Computed values

Q: What does r2SCAN+rVV10 give for Al2BiSb (space group No. 122)?
A: The hole mass (in the ab plane) is 0.36 m_e and the hole mass (along c) is 0.35 m_e.

Task: estimate the DFT-r2SCAN result for CaIr2Zn4 (space group I4/mmm).
Answer: energy of formation -0.34 eV per atom